Simulation summary

La2Ir4ZnGe3 (P-4m2), H_i^{0} center, 30-atom cell, from the pure elements
functional: PET-OMAD-S (machine-learned potential)
remark: doubtful: this method may have relaxed the cell to another structure than the given one
formation energy: -0.1 eV

Pd5Ag (P4/mmm), (101) slab, 10.7 Å film
functional: r2SCAN+SOC
work function: 4.8 eV

Sc3CuZn3Si2 (P31m), Ga substituting for Si, 1 in 6
functional: PET-MAD-S 1.6 (machine-learned potential)
substitution energy: 0.3 eV

ZrRhCuSi2 (I-4m2), (100) slab, 7.5 Å film
functional: HSE06
remark: doubtful: it includes the strain energy of another functional's geometry
surface energy: 2.3 J/m2

CoZnSn (Ama2), (100) surface, 10.3 Å film
functional: HSE06
work function: 4.4 eV

MgZn5O6 (P2), Va_Zn^{0} center (site 3 of 3), 24-atom cell
functional: mBJ
calculated widest gap near the Fermi level: 1.937 eV
calculated gap between filled and empty levels: 0.600 eV

Pd3Ni5 (R-3m)
functional: LDA
remark: doubtful: it includes the strain energy of another functional's geometry
formation energy: 0.1 eV/atom

La2AgAs (Cmcm), (001) slab, 8.8 Å film
functional: PET-MAD-S 1.6 (machine-learned potential)
surface energy: 0.7 J/m2

LaCo2Zn5, (010) film, about 7 Å thick (on the ordered crystal's own axes), with Cd for the outermost Zn
functional: HSE06
calculated band gap: 0.0 eV

MgCdZnSe3 (P3m1), (11-20) slab, 10.4 Å film
functional: HSE06
mean distance to the nearest neighbour: 2.498 Å
distance between the film's outermost nuclei: 8.996 Å
shortest distance between two atoms: 2.396 Å

TaPt8 (I4/mmm)
functional: LDA
calculated band gap: 0.0 eV

AgCd2AlSe4 (I-42m)
functional: HISS
calculated band gap: 2.2 eV

Au5Sn (R32), Ga_Au center (next to 10 Au and 2 Sn), 2.5% Ga
functional: PBEsol
lattice constant a: 5.089 Å
lattice constant c: 14.36 Å
mean distance from the doped site to its 12 nearest neighbours: 2.925 Å
change in volume per atom: -0.006 %

BaMgS2 (Pmmn), (010) slab, 12.5 Å film
functional: r2SCAN+D4+SOC
electron affinity: 2.4 eV

Ga7P2As2Sb3 (Cm)
functional: HSEsol+SOC
calculated widest gap near the Fermi level: 0.519 eV
calculated gap between filled and empty levels: 0.519 eV

Ga3AlSeTe5 (Cm), S_Se center, 1 in 5
functional: LDA
remark: doubtful: it includes the strain energy of another functional's geometry
substitution energy: -0.3 eV